Bi1 Ga2 S4 in P4/nnc by r²SCAN+rVV10, without spin-orbit coupling, averaged at 300 K, over all directions -> ⟨mh*⟩ 2.26 m₀
InGaAsP in R3m by r²SCAN+rVV10, without spin-orbit coupling, averaged at 300 K, over all directions -> ⟨mh*⟩ 0.36 m₀
AgMg2AlS4 in I-42m by r²SCAN, averaged at 300 K, over all directions -> ⟨mh*⟩ 2.45 m₀
Se1 Zn1 in P63mc by r²SCAN+rVV10, averaged at 300 K -> ⟨mh*⟩ 0.98 m₀; vs lab value: Se1 Zn1 (phase not stated): hole mass = 0.6 m_e (300 K, zincblende and wurtzite not distinguished)
wolframite-type ScTaO4 in P2/c by r²SCAN+rVV10, averaged at 300 K -> ⟨mh*⟩ 3.46 m₀
Ba3Al2P4 in Pnma by r²SCAN, without spin-orbit coupling, averaged at 300 K, over all directions -> ⟨mh*⟩ 1.44 m₀
Bi2 Ge1 O5 in Cmc21 by r²SCAN+rVV10, without spin-orbit coupling, averaged at 300 K, over all directions -> ⟨mh*⟩ 1.96 m₀
Cs1 Cu1 Pd1 S5 in P21/m by r²SCAN+rVV10, averaged at 300 K -> ⟨mh*⟩ 1.23 m₀
Cd1 Cu4 S8 Si2 Zn1 in P-42m by r²SCAN, without spin-orbit coupling, averaged at 300 K, over all directions -> ⟨mh*⟩ 1.11 m₀
B2 C6 Ca1 in Fmm2 by r²SCAN, averaged at 300 K, over all directions -> ⟨mh*⟩ 0.26 m₀
Ag1 Ga1 Te3 Zn1 in C2221 by a calculation of effective masses (r²SCAN on HSE06's structure, without spin-orbit coupling) -> ⟨mh*⟩ 0.54 m₀, effective hole mass mh* along the direction of smallest mass 0.50 m₀, maximum eigenvalue of the hole effective-mass tensor 0.61 m₀, hole density-of-states effective mass 0.80 m₀, energy separation between the highest and second-highest valence bands at the VBM k-point 0.04 eV, minimum splitting between the top two valence bands near the VBM 0.02 eV
Ag2ZnGeSeS3 in Cm by r²SCAN+rVV10, without spin-orbit coupling, averaged at 300 K, over all directions -> ⟨mh*⟩ 0.83 m₀
cubic BaSnO3 in Pm-3m by r²SCAN+rVV10, averaged at 300 K -> ⟨mh*⟩ 1.92 m₀
Cd1 Cu2 S2 Se2 Si1 in C2 by r²SCAN, averaged at 300 K, over all directions -> ⟨mh*⟩ 0.99 m₀
Tl2PbW2O8 in R-3m by r²SCAN+rVV10, without spin-orbit coupling, averaged at 300 K, over all directions -> ⟨mh*⟩ 2.20 m₀
orthorhombic Ba2In2O5 by r²SCAN+rVV10, averaged at 300 K -> ⟨mh*⟩ 0.73 m₀
S2 Sc1 Tl1 in R-3m by r²SCAN, averaged at 300 K, over all directions -> ⟨mh*⟩ 0.36 m₀
Ge1 In2 Mg1 N4 in Pmn21 by r²SCAN, averaged at 300 K, over all directions -> ⟨mh*⟩ 1.86 m₀
Ga4 K2 O7 in P-31m by r²SCAN+rVV10, averaged at 300 K -> ⟨mh*⟩ 2.47 m₀
La1 Rb1 S4 Si1 in Pnma by r²SCAN, averaged at 300 K, over all directions -> ⟨mh*⟩ 0.99 m₀
Al1 Ga1 Se4 Sr1 in P4/nbm by r²SCAN+rVV10, without spin-orbit coupling, averaged at 300 K, over all directions -> ⟨mh*⟩ 0.83 m₀
Cr2 O8 Pb1 Tl2 in R-3m by r²SCAN+rVV10, without spin-orbit coupling, averaged at 300 K, over all directions -> ⟨mh*⟩ 1.92 m₀
orthorhombic ZnSiN2 in Pna21 by r²SCAN, averaged at 300 K, over all directions -> ⟨mh*⟩ 1.35 m₀
CdBeO2 in I-42d by r²SCAN+rVV10, averaged at 300 K -> ⟨mh*⟩ 2.74 m₀
Be2 Hg1 S3 in Fdd2 by r²SCAN+rVV10, averaged at 300 K -> ⟨mh*⟩ 1.04 m₀
alpha-AgSbS2 in C2/c by r²SCAN+rVV10, without spin-orbit coupling, averaged at 300 K, over all directions -> ⟨mh*⟩ 1.13 m₀
Ba1 O2 Zn1 in P3121 by r²SCAN, averaged at 300 K, over all directions -> ⟨mh*⟩ 4.04 m₀
H1 O2 Tb1 in P21/m by r²SCAN, averaged at 300 K, over all directions -> ⟨mh*⟩ 1.71 m₀
dolomite-type BaSn(BO3)2 by r²SCAN, averaged at 300 K, over all directions -> ⟨mh*⟩ 5.51 m₀
F6 Ga1 Tl1 in R-3 by r²SCAN+rVV10, averaged at 300 K -> ⟨mh*⟩ 4.07 m₀
Cr1 Ni1 O8 Pr2 Sr2 in Amm2 by r²SCAN+rVV10, without spin-orbit coupling, averaged at 300 K, over all directions -> ⟨mh*⟩ 0.65 m₀
Ge1 Li1 Sb1 Se3 in P21/c by r²SCAN+rVV10, without spin-orbit coupling, averaged at 300 K, over all directions -> ⟨mh*⟩ 0.46 m₀